Formula & Space group & Case & Theory & Remark & Result & observed \\
\hline
orthorhombic InS & - & - & rev-vdW-DF2 & - & softest optical mode frequency at q = 0 (negative if unstable) 37.35 cm-1; average κL at 300 K 4.219 W m⁻¹ K⁻¹; direction-averaged lattice contribution to the thermal conductivity at 300 K with every element isotopically pure 4.228 W m⁻¹ K⁻¹ & - \\
half-Heusler NbIrGe & F-43m & +1.5% uniaxial strain along [111] & TM & - & E_strained − E_unstrained -0.169 meV atom⁻¹; uniaxial tensile stress (negative in compression) 3.101 GPa & - \\
PdPtNi2GeSi & P4mm & -0.8% uniaxial strain along [110] & r²SCAN+rVV10 & - & mean atomic volume 12.9 Å³ per atom & - \\
orthorhombic Ni2PdSc9 & Immm, No. 71 & - & PBEsol & - & incompressibility 72 GPa & - \\
triclinic CuGaHg2S2Se2 & P1, No. 1 & - & HSE06 & - & conduction-band effective mass 0.08 mₑ & - \\
tetragonal F6NbV & I4/mmm, No. 139 & +4.5% biaxial strain in the (001) plane & v2-sregTM & - & largest atomic spin magnetic moment 2.445 Bohr magnetons & - \\
orthorhombic PSbSe & Immm, No. 71 & - & PBEsol & - & mean atomic volume 22.4 Å³ per atom & - \\
L10 MnPd & P4/mmm & - & PBEsol & not the ground state; without LO-TO splitting & maximum zone-center phonon frequency (no LO-TO splitting) 224 cm-1 & - \\
rammelsbergite (NiAs2) & Pnnm & - & r2SCAN & - & incompressibility 124 GPa & - \\
WVN2 & P-6 & - & vdW-DF2 & - & calculated energy band gap 0.00 eV & - \\
rhombohedral Ge4N8PbSi & R3m, No. 160 & - & r2SCAN & - & conduction-band effective mass 0.29 mₑ & - \\
rhombohedral Ag2AsNi3 & R-3m, No. 166 & - & PBEsol & - & stiffness matrix element C33 315.5 GPa; stiffness matrix element C44 60.32 GPa; direction-averaged ωp 3.672 eV; intraband plasma energy for polarisation parallel to the basal plane 3.452 eV; c-axis Drude plasma frequency 4.076 eV; ρ × λ (directional average) 12.05 10⁻¹⁶ Ω m² & - \\
cubic CMo3N3Ti & Pm-3m, No. 221 & - & LDA & - & mean atomic volume 9.7 Å³ per atom & - \\
MgMnP & P4/nmm & - & r2SCAN & without LO-TO splitting & maximum zone-center phonon frequency (no LO-TO splitting) 338 cm-1 & - \\
tetragonal Nb2W3Zr & P4/mmm, No. 123 & on the lattice of MoNb2W3 & HISS & - & softest optical mode frequency at q = 0 (negative if unstable) 54.88 cm-1 & - \\
hexagonal GaTiZn & P-6m2, No. 187 & - & SevenNet-l3i5 (machine-learned potential) & - & softest optical mode frequency at q = 0 (negative if unstable) 111.5 cm-1 & - \\
AlB2Mn2 MAB phase & - & +1% uniaxial strain along [100] & r2SCAN & - & softest optical mode frequency at q = 0 (negative if unstable) 225.7 cm-1 & - \\
cubic KO3Ta & - & +1.2% shear strain between [110] and [001] & r²SCAN0 & - & calculated energy band gap 4.56 eV & unstrained KO3Ta (perovskite, Pm-3m): band gap = 3.6 eV \\
trigonal AsB6P2Sb3 & P3m1, No. 156 & -2.4% biaxial strain in the (10-10) plane, other dimensions held & PBEsol & - & softest optical mode frequency at q = 0 (negative if unstable) 62.52 cm-1 & - \\
trigonal In4N3Sb & P3m1, No. 156 & - & r²SCAN+D3(BJ) & - & density of states N(E) averaged over approximately EF ± 0.2 eV 0.188 states/eV per atom & - \\
tetragonal As2LaNiPd & I-4m2, No. 119 & +0.5% biaxial strain in the (110) plane & MACE-MPA-0 (machine-learned potential) & - & softest optical mode frequency at q = 0 (negative if unstable) -35.20 cm-1 & - \\
W2IrCu & I4/mmm & - & HSE06 & - & stiffness matrix element C44 140.4 GPa & - \\
monoclinic Al2GaInN6Sc2 & Pm, No. 6 & - & SOGGA & - & mean atomic volume 10.1 Å³ per atom & - \\
tetragonal AgAsIn2S2 & I-4m2, No. 119 & at 1 GPa & MACE-MPA-0 (machine-learned potential) & - & softest optical mode frequency at q = 0 (negative if unstable) 43.72 cm-1 & - \\